Computed values

Crystal & Case & Functional & Remark & Result \\
\hline
ionizing electron–Mn(OAc)2 collision in the gas phase that yields the Mn(OAc) cation, a neutral OAc fragment and 2 free electrons & - & PBE0-D3(BJ)//ωB97X-D3(BJ) & not checked against measurements & thermochemical threshold energy at 0 K 11.66 eV \\
HMe-amd adsorbed on Si-terminated IrSi(011) (axes b < a < c) & HMe-amd: N,N'-dimethylacetamidine & detailed balance with unit sticking on rev-vdW-DF2 & this method missed its lab check on binding energies & log10 of the desorption rate constant in s⁻¹ (200 °C) -4.8; log10 of the desorption rate constant in s⁻¹ (300 °C) -0.8; log10 of the desorption rate constant in s⁻¹ (400 °C) 1.9 \\
OH-terminated amorphous SiO2 (4.1 OH nm⁻²) & reaction [C5H13O2Si]* + Ru(chd)(CO)3 → [C5H13O2Si]Ru(chd)(CO)2* + CO (Ru(chd)(CO)3 = tricarbonyl(1,3-cyclohexadiene)ruthenium) at a full inhibitor layer of trimethoxy(propyl)silane (bound by Si(nPr)(OMe)3 + H* → SiC5H13O2* + CH4O; 2.8 per nm²), less one molecule per cell,, surface cell area 1.45 nm² & optB88-vdW//r2SCAN+rVV10 & not checked against measurements; one patch of a glass that a learned potential made; the separated products may be too high; the slab has a lower form & reaction energy (from the separated reactants to the separated products) 0.74 eV \\
amorphous Ga2O3 & O atom (bonded to 3 Ga; 3.08 Å from the defect) at an O vacancy holding one H (charge -1; as H on metal; the missing O was bonded to 3 Ga; nearest metals Ga at 1.6 Å, Ga at 1.6 Å, Ga at 2.1 Å, Ga at 3.3 Å and Ga at 3.4 Å) & DFT-r2SCAN & not checked against measurements; a learned potential made the glass; metals trap two of the electrons, and in HSE06 such forms are almost never as stable as charge +1; without the cell's charged background, about 0.2 eV higher per unit of positive charge; with the core hole its sign may differ & initial-state O 1s binding-energy shift (relative to its element's mean in the defect-free film) -0.14 eV; initial-state O 1s binding-energy shift (relative to the same atom without the defect) -0.24 eV \\
amorphous oxide of Ga and Zn in the atomic ratio 5:1 & Ga atom (bonded to 4 O at 1.85 to 1.97 Å) (the lower in coupling of 2 such), undefected host, quenched structure no. 2 & HSE06 on r2SCAN geometries & such values missed their lab check; a learned potential made the glass & quadrupole coupling C_Q of ⁷¹Ga -24.9 MHz \\
a-In–Ga–Zn–O with cation ratio In:Ga:Zn = 3:1:2 & O atom (bonded to 1 In and 3 Zn; 3.06 Å from the defect) at an O vacancy (charge 0; the missing O was bonded to 2 In, 1 Ga and 1 Zn; nearest metals Ga at 1.5 Å, In at 1.9 Å, Zn at 2.0 Å, In at 2.6 Å and Ga at 3.0 Å) & LAK on r2SCAN geometries & such values missed their lab check; a learned potential made the glass & quadrupole coupling C_Q of ¹⁷O -2.83 MHz \\
α-PbO2-type TiO2 with 1 Te for Ti in 8 formula units & stress-free, space group P1 & r2SCAN+rVV10 & not checked against measurements; the α-PbO2-type cell's phonons weren't tested & mean bond length of Ti 1.944 Å; effective coordination number of Ti 5.5; mean bond length of Te 2.097 Å; effective coordination number of Te 5.8 \\
CHC adsorbed on Co/Si-terminated CoSi(100) & - & r2SCAN+rVV10//rev-vdW-DF2 & the same calculation in rev-vdW-DF2 missed its lab check; the slab's lower magnetic state isn't used & formation energy (against CH4(g) and H2(g)) 3.51 eV \\